{"formula": "CrPd3", "sg": "I4/mmm", "case": "-2.4% biaxial strain in the (001) plane, other dimensions held", "xc": "PBEsol+SOC", "DOS near E_F (about ±0.2 eV) [states/eV per atom]": 1.180, "highest spin magnetic moment among all atomic sites [μB]": 2.520, "maximum absolute local orbital moment [μB]": 0.028}
{"formula": "Rb2SnPo2", "sg": "Ibam", "xc": "TPSS", "remark": "doubtful: it includes the strain energy of another functional's geometry", "E_form [eV atom⁻¹]": -0.61}
{"formula": "C2HfV2", "sg": "Immm, No. 71", "xc": "MACE-MPA-0 (machine-learned potential)", "remark": "without LO-TO splitting", "top zone-centre optical mode [1/cm]": 639}
{"formula": "Ni7Ge", "sg": "P-6m2", "xc": "SevenNet-l3i5 (machine-learned potential)", "stiffness matrix element C44 [GPa]": 56.94, "Poisson's ratio from the Hill-averaged bulk and shear moduli": 0.349, "longitudinal acoustic velocity (polycrystalline average) [km/s]": 5.612, "transverse wave speed c_T in a polycrystalline solid [km/s]": 2.703, "Debye temperature from elastic constants [K]": 405.3}
{"formula": "ordered Hf0.5Zr0.5Fe2", "sg": "F-43m, No. 216", "xc": "LDA", "calculated band gap [eV]": 0.00}
{"formula": "Pd2PtGa2", "sg": "C2", "xc": "GGA-PBEsol", "E_form [eV atom⁻¹]": -0.51}
{"formula": "C2CuN2Se2", "sg": "P21/c, No. 14", "case": "at the lattice parameters of C2HgN2Se2", "xc": "r²SCAN", "total magnetic moment per atom [μ_B/atom]": 0.14}
{"formula": "AgCN", "sg": "R3m, No. 160", "xc": "rVV10", "volume per atom [Å³ per atom]": 17.8}
{"formula": "Cs3O2S2V", "sg": "Imm2, No. 44", "xc": "vdW-DF3-opt1", "CBM effective mass [m₀]": 1.65}
{"formula": "Al2CCr5N2", "sg": "R-3m, No. 166", "case": "(11-20)-layered antiferromagnetic order", "xc": "r²SCAN", "volume per atom [Å³ per atom]": 11.0}
{"formula": "CF4", "sg": "Fdd2, No. 43", "xc": "rev-vdW-DF2", "CBM effective mass [m₀]": 0.68}
{"formula": "DyLi3", "sg": "Fm-3m, No. 225", "xc": "GGA-PBEsol", "remark": "doubtful: the run may have ended in a false, metastable or unconverged electronic or spin state", "E_form [eV atom⁻¹]": 0.29}
{"formula": "ordered Pd5AuSe0.5S0.5", "sg": "I4/mmm, No. 139", "xc": "vdW-DF2", "DOS near E_F (about ±0.4 eV) [states/eV per atom]": 0.639}
{"formula": "N2OScTa", "sg": "P4mm, No. 99", "xc": "BEEF-vdW", "CBM effective mass [m₀]": 0.37}
{"formula": "Te2Zr3", "sg": "I4/mmm, No. 139", "case": "+1.5% biaxial strain parallel to (001)", "xc": "rev-vdW-DF2", "volume per atom [Å³ per atom]": 25.6}
{"formula": "Al2Hg3Se6", "sg": "R3, No. 146", "xc": "MACE-MPA-0 (machine-learned potential)", "polycrystalline shear modulus in the Voigt-Reuss-Hill approximation [GPa]": 13.60, "polycrystalline Young's modulus (Hill) [GPa]": 35.17, "stiffness matrix element C11 [GPa]": 42.01, "stiffness matrix element C12 [GPa]": 19.29, "stiffness matrix element C13 [GPa]": 17.46, "stiffness matrix element C33 [GPa]": 65.78}
{"formula": "Cu5IrNi", "sg": "Cm, No. 8", "xc": "GGA-PBEsol", "volume per atom [Å³ per atom]": 11.7}
{"formula": "Fe5Si", "sg": "C2/m, No. 12", "case": "spin-unpolarized", "xc": "OFR2", "volume per atom [Å³ per atom]": 10.1}
{"formula": "Ag3Mo4O12", "sg": "Im-3, No. 204", "xc": "SevenNet-0 (machine-learned potential)", "remark": "without LO-TO splitting", "top zone-centre optical mode [1/cm]": 467}
{"formula": "GaO2SbSe", "sg": "P4mm, No. 99", "xc": "rMGGAC", "remark": "doubtful: the run may have ended in a false, metastable or unconverged electronic or spin state", "calculated band gap [eV]": 1.33}
{"formula": "Ru2V3", "sg": "C2/m, No. 12", "xc": "r2SCAN+rVV10", "DOS near E_F (about ±0.4 eV) [states/eV per atom]": 0.867}
{"formula": "Ga2Mn5Si", "sg": "I4/mmm, No. 139", "xc": "HSE", "E_form [eV atom⁻¹]": 0.00}
{"formula": "Al3Fe2Pt", "sg": "P4/mmm, No. 123", "case": "under uniaxial strain of +2% in the [100] direction, other dimensions fixed", "xc": "HSEsol", "DOS near E_F (about ±0.2 eV) [states/eV per atom]": 0.247, "spin polarization around the Fermi energy [%]": -15.11, "highest spin magnetic moment among all atomic sites [μB]": 2.537}
{"formula": "C5FeS5", "sg": "C2/c, No. 15", "case": "at 2 GPa", "xc": "HSE12", "remark": "doubtful", "CBM effective mass [m₀]": 3.38}
{"formula": "In3MnSr", "sg": "Pm-3m, No. 221", "case": "+1% [001] uniaxial strain", "xc": "r²SCAN", "highest spin magnetic moment among all atomic sites [μB]": 3.220, "strain energy per atom [meV/atom]": 1.027, "longitudinal stress in uniaxial tension (+) or compression (−) [GPa]": 1.192}
{"formula": "Co5Zr", "sg": "F-43m, No. 216", "xc": "r²SCAN", "calculated density [g/cm3]": 8.449, "average nearest-neighbor distance [Å]": 2.509, "lattice parameter along the a axis [Å]": 6.719, "mean distance between the zirconium site and the 16 closest atoms [Å]": 2.817}
{"formula": "CaGe2Rh3", "sg": "P6/mmm, No. 191", "case": "-1% [0001] uniaxial strain", "xc": "PET-MAD-S 1.6 (machine-learned potential)", "volume per atom [Å³ per atom]": 17.1}
{"formula": "GeO3Sn", "sg": "P-31m, No. 162", "xc": "LDA", "CBM effective mass [m₀]": 0.47}
{"formula": "AuLaSe2", "sg": "Pnnm, No. 58", "xc": "vdW-DF", "volume per atom [Å³ per atom]": 30.4}
{"formula": "CoPt2Ni9", "sg": "P4/mmm", "case": "+0.8% uniaxial strain along [100]", "xc": "GGA-PBEsol", "volume per atom [Å³ per atom]": 11.3}
{"formula": "CdNi2Y", "sg": "P63/mmc, No. 194", "xc": "PET-OMat-S (machine-learned potential)", "K_0 [GPa]": 95}
{"formula": "tetragonal Ge3Nb5", "case": "+1% (100) biaxial strain, out-of-plane dimension fixed", "xc": "HSE", "DOS near E_F (about ±0.4 eV) [states/eV per atom]": 0.354, "strain energy per atom [meV/atom]": 4.909, "mean biaxial stress (tension positive) [GPa]": 4.623}